At the r²SCAN level, monoclinic Sc₄GeAsSe₂ in P2/m, No. 10 shows a ⟨V_Bader⟩(Sc) of 11.3 Å^3, a ⟨V_Bader⟩(Ge) of 30.2 Å^3, a ⟨V_Bader⟩(As) of 30.0 Å^3 and a ⟨V_Bader⟩(Se) of 30.0 Å^3. At the r²SCAN+U level, monoclinic CoRuF₅ in C2/c, No. 15 shows a crystallographic density Dx of 4.65 g/cc.